Computed values

Ni5SiTe2 (space group I4/mmm); r2SCAN+rVV10; real part of the dielectric function at 633 nm -6.4; imaginary relative permittivity (2nk) at 633 nm 25
ZrTaCr4 (space group F-43m); r2SCAN; real part of the dielectric function at 633 nm 3.7; imaginary relative permittivity (2nk) at 633 nm 48
Mg6CuIn (space group I4/mmm); r2SCAN; real part of the dielectric function at 633 nm -32; imaginary relative permittivity (2nk) at 633 nm 14
Y2MgP (space group R-3m); r2SCAN+rVV10; real part of the dielectric function at 633 nm 5.9; imaginary relative permittivity (2nk) at 633 nm 8.0
VFe2Ni (space group P4/mmm); r2SCAN; real part of the dielectric function at 633 nm 7.5; imaginary relative permittivity (2nk) at 633 nm 45
Nb2RhIr3 (space group Cmmm); r2SCAN; real part of the dielectric function at 633 nm 11; imaginary relative permittivity (2nk) at 633 nm 41
Mg2Ag9Zn (space group P4/mmm); r2SCAN; real part of the dielectric function at 633 nm -16; imaginary relative permittivity (2nk) at 633 nm 1.8
Sc2PtAg (space group P4/mmm); r2SCAN; real part of the dielectric function at 633 nm -4.4; imaginary relative permittivity (2nk) at 633 nm 6.5